Simulation summary

formula & method & remark & activation barrier with respect to the separately adsorbed reactants [eV] \\
\hline
cyclo[CCH$_{2}$CH$_{2}$CHCHCH$_{2}$CH$_{2}$CH](ads) + O(ads) → cyclo[CCH$_{2}$CH$_{2}$CHCHCH$_{2}$CHCH](ads) + OH(ads) on Rh(100) & r2SCAN+rVV10//rev-vdW-DF2 & the same calculation in rev-vdW-DF2 missed its lab check & 1.12 \\